Simulation summary

Task: estimate the r2SCAN+rVV10 shifted to the HSE06 gap result for CsScSe3Zn (#63).
Answer: n(0) 2.39, high-frequency relative permittivity 5.70, n at 589 nm 2.57, static electronic birefringence 0.162, birefringence Δn at 589 nm 0.245 and lowest photon energy with direct absorption coefficient α_dir ≥ 1 μm⁻¹ 2.68 eV

Task: estimate the r2SCAN shifted to the HSE06 gap with spin–orbit coupling result for CsI6LaMg (#149).
Answer: n(0) 1.87, high-frequency relative permittivity 3.49, n at 589 nm 1.93, static electronic birefringence 0.035, birefringence Δn at 589 nm 0.046 and V-number 19

Task: estimate the r2SCAN+U shifted to the HSE06 gap result for CrLaO6Ti (#163).
Answer: n(0) 2.40, high-frequency relative permittivity 5.76, n at 589 nm 2.94, static electronic birefringence 0.092, birefringence Δn at 589 nm 0.268 and lowest photon energy with direct absorption coefficient α_dir ≥ 1 μm⁻¹ 2.01 eV

Q: What does r2SCAN+rVV10 shifted to the HSE06 gap give for CrSBr (chromium sulfur bromide) (#59)?
A: The n(0) is 2.62, the high-frequency relative permittivity is 6.88, the n at 589 nm is 3.04, the static electronic birefringence is 0.487, the birefringence Δn at 589 nm is 1.123 and the lowest photon energy with direct absorption coefficient α_dir ≥ 1 μm⁻¹ is 1.80 eV.

Q: What does r2SCAN+U shifted to the HSE06 gap give for TiTa2O6 (P42/mnm)?
A: The n(0) is 2.92, the high-frequency relative permittivity is 8.52, the n at 589 nm is 2.35, the static electronic birefringence is 0.287, the birefringence Δn at 589 nm is 0.601 and the lowest photon energy with direct absorption coefficient α_dir ≥ 1 μm⁻¹ is 0.94 eV.

Task: estimate the r2SCAN shifted to the HSE06 gap result for F5InLiRb (#15).
Answer: n(0) 1.41, high-frequency relative permittivity 1.98, n at 589 nm 1.41, static electronic birefringence 0.013, birefringence Δn at 589 nm 0.014 and V-number 88

Q: What does r2SCAN shifted to the HSE06 gap give for CuMnSe2Tl (#119)?
A: The n(0) is 2.93, the high-frequency relative permittivity is 8.60, the n at 589 nm is 3.54, the static electronic birefringence is 0.074, the birefringence Δn at 589 nm is 0.145 and the lowest photon energy with direct absorption coefficient α_dir ≥ 1 μm⁻¹ is 2.04 eV.

Q: What does r2SCAN shifted to the HSE06 gap give for beta-NaFeO2-type lithium gallium sulfide?
A: The n(0) is 2.15, the high-frequency relative permittivity is 4.62, the n at 589 nm is 2.22, the static electronic birefringence is 0.016, the birefringence Δn at 589 nm is 0.020 and the V-number is 21.

Task: estimate the r2SCAN+U shifted to the HSE06 gap result for Ba3Ce2O6 (#12).
Answer: n(0) 2.21, high-frequency relative permittivity 4.91, n at 589 nm 1.99, static electronic birefringence 0.307, birefringence Δn at 589 nm 0.188 and lowest photon energy with direct absorption coefficient α_dir ≥ 1 μm⁻¹ 1.24 eV

Q: What does r2SCAN+rVV10 shifted to the HSE06 gap give for BrCl2Ir (#12)?
A: The n(0) is 2.26, the high-frequency relative permittivity is 5.10, the n at 589 nm is 2.37, the static electronic birefringence is 0.216, the birefringence Δn at 589 nm is 0.264 and the V-number is 13.

Task: estimate the r2SCAN+rVV10 shifted to the HSE06 gap result for Cl6ScSnTl (#149).
Answer: n(0) 1.93, high-frequency relative permittivity 3.74, n at 589 nm 2.00, static electronic birefringence 0.077, birefringence Δn at 589 nm 0.097 and V-number 18

Q: What does r2SCAN+U shifted to the HSE06 gap give for BaCoRuO6 (P312)?
A: The n(0) is 2.96, the high-frequency relative permittivity is 8.74, the n at 589 nm is 2.77, the static electronic birefringence is 0.618, the birefringence Δn at 589 nm is 0.320 and the lowest photon energy with direct absorption coefficient α_dir ≥ 1 μm⁻¹ is 1.50 eV.

Task: estimate the r2SCAN shifted to the HSE06 gap result for inverse spinel magnesium orthotitanate (#74).
Answer: n(0) 1.94, high-frequency relative permittivity 3.78, n at 589 nm 1.99, static electronic birefringence 0.164, birefringence Δn at 589 nm 0.184 and V-number 28
In the lab, Mg2TiO4 (cubic, Fd-3m) shows a refractive index of 1.959 (at 589 nm).

Task: estimate the r2SCAN shifted to the HSE06 gap result for F7K2Pu (#15).
Answer: n(0) 1.65, high-frequency relative permittivity 2.72, n at 589 nm 1.69, static electronic birefringence 0.083, birefringence Δn at 589 nm 0.097 and V-number 18

Q: What does r2SCAN shifted to the HSE06 gap give for Ca3Sc2(SeO3)6 (R-3c)?
A: The n(0) is 1.83, the high-frequency relative permittivity is 3.34, the n at 589 nm is 1.86, the static electronic birefringence is 0.106, the birefringence Δn at 589 nm is 0.113 and the V-number is 38.

Q: What does r2SCAN+rVV10 shifted to the HSE06 gap give for CsLaMgSe3 (Cmcm)?
A: The n(0) is 2.17, the high-frequency relative permittivity is 4.69, the n at 589 nm is 2.28, the static electronic birefringence is 0.104, the birefringence Δn at 589 nm is 0.131 and the V-number is 13.

Q: What does r2SCAN+rVV10 shifted to the HSE06 gap give for Cl8K4LiRb3 (#12)?
A: The n(0) is 1.56, the high-frequency relative permittivity is 2.42, the n at 589 nm is 1.57, the static electronic birefringence is 0.002, the birefringence Δn at 589 nm is 0.002 and the V-number is 50.

Task: estimate the r2SCAN+rVV10 shifted to the HSE06 gap result for Ga2SrTe4 (#97).
Answer: n(0) 2.88, high-frequency relative permittivity 8.28, n at 589 nm 3.40, static electronic birefringence 0.330, birefringence Δn at 589 nm 0.426 and lowest photon energy with direct absorption coefficient α_dir ≥ 1 μm⁻¹ 2.22 eV

Task: estimate the r2SCAN+rVV10 shifted to the HSE06 gap result for C36H30Cl4O2P2Ti (#2).
Answer: n(0) 1.81, high-frequency relative permittivity 3.28, n at 589 nm 1.87, static electronic birefringence 0.092, birefringence Δn at 589 nm 0.110 and V-number 19

Q: What does r2SCAN shifted to the HSE06 gap with spin–orbit coupling give for CaF8PbZn2 (#82)?
A: The n(0) is 1.60, the high-frequency relative permittivity is 2.55, the n at 589 nm is 1.62, the static electronic birefringence is 0.005, the birefringence Δn at 589 nm is 0.005 and the V-number is 48.

Task: estimate the r2SCAN shifted to the HSE06 gap result for Sm2PuN4 (Pbam).
Answer: n(0) 2.97, high-frequency relative permittivity 8.82, n at 589 nm 4.45, static electronic birefringence 0.395, birefringence Δn at 589 nm 3.416 and lowest photon energy with direct absorption coefficient α_dir ≥ 1 μm⁻¹ 2.07 eV

Task: estimate the r2SCAN shifted to the HSE06 gap result for orthorhombic perovskite O3PrRu.
Answer: n(0) 2.98, high-frequency relative permittivity 8.88, n at 589 nm 2.65, static electronic birefringence 0.075, birefringence Δn at 589 nm 0.810 and lowest photon energy with direct absorption coefficient α_dir ≥ 1 μm⁻¹ 1.75 eV

Task: estimate the r2SCAN shifted to the HSE06 gap result for H4Mg2Os (#63).
Answer: n(0) 2.38, high-frequency relative permittivity 5.68, n at 589 nm 2.51, static electronic birefringence 0.193, birefringence Δn at 589 nm 0.264 and lowest photon energy with direct absorption coefficient α_dir ≥ 1 μm⁻¹ 3.24 eV

Task: estimate the r2SCAN shifted to the HSE06 gap result for Ac2MgO6Zr (#14).
Answer: n(0) 2.01, high-frequency relative permittivity 4.05, n at 589 nm 2.05, static electronic birefringence 0.019, birefringence Δn at 589 nm 0.021 and V-number 46

Q: What does r2SCAN shifted to the HSE06 gap give for AgO3Rb3 (#2)?
A: The n(0) is 1.96, the high-frequency relative permittivity is 3.84, the n at 589 nm is 2.09, the static electronic birefringence is 0.432, the birefringence Δn at 589 nm is 0.614 and the V-number is 6.9.

Q: What does r2SCAN+rVV10 shifted to the HSE06 gap give for C5H4CdN2O5 (#14)?
A: The n(0) is 1.81, the high-frequency relative permittivity is 3.29, the n at 589 nm is 1.86, the static electronic birefringence is 0.381, the birefringence Δn at 589 nm is 0.433 and the V-number is 25.

Task: estimate the r2SCAN+rVV10 shifted to the HSE06 gap result for C17H9ClO3 (#2).
Answer: n(0) 1.85, high-frequency relative permittivity 3.43, n at 589 nm 1.93, static electronic birefringence 0.274, birefringence Δn at 589 nm 0.321 and V-number 13

Task: estimate the r2SCAN shifted to the HSE06 gap result for BiCs5Mo4O16 (#15).
Answer: n(0) 1.88, high-frequency relative permittivity 3.53, n at 589 nm 1.92, static electronic birefringence 0.013, birefringence Δn at 589 nm 0.013 and V-number 30

Q: What does r2SCAN+U shifted to the HSE06 gap give for CdCs2F12Fe3 (#12)?
A: The n(0) is 1.56, the high-frequency relative permittivity is 2.44, the n at 589 nm is 1.58, the static electronic birefringence is 0.061, the birefringence Δn at 589 nm is 0.059 and the lowest photon energy with direct absorption coefficient α_dir ≥ 1 μm⁻¹ is 1.29 eV.

Q: What does r2SCAN+rVV10 shifted to the HSE06 gap give for Br2I2U (#15)?
A: The n(0) is 2.08, the high-frequency relative permittivity is 4.33, the n at 589 nm is 2.37, the static electronic birefringence is 0.199, the birefringence Δn at 589 nm is 0.325 and the lowest photon energy with direct absorption coefficient α_dir ≥ 1 μm⁻¹ is 2.02 eV.

Task: estimate the r2SCAN+rVV10 shifted to the HSE06 gap result for Gd2Rb2STe3 (#156).
Answer: n(0) 2.46, high-frequency relative permittivity 6.04, n at 589 nm 2.79, static electronic birefringence 0.148, birefringence Δn at 589 nm 0.332 and lowest photon energy with direct absorption coefficient α_dir ≥ 1 μm⁻¹ 2.38 eV

Q: What does r2SCAN shifted to the HSE06 gap give for AsBaF7 (#2)?
A: The n(0) is 1.48, the high-frequency relative permittivity is 2.20, the n at 589 nm is 1.49, the static electronic birefringence is 0.024, the birefringence Δn at 589 nm is 0.025 and the V-number is 97.